- CaY2Se4 (space group I-42d): r2SCAN+rVV10 V/N 24 Å^3/atom
- ordered ScAs0.5P0.5 (110) surface (space group P4/nmm): r²SCAN workfunction 4.3 eV
- NiIr3Si4 (space group Pm): r²SCAN ΔEf -0.7 eV/atom
- CaThGe3O9 (space group R-3), neutral oxygen vacancy, O-rich chemical potentials: r²SCAN defect formation energy 4.9 eV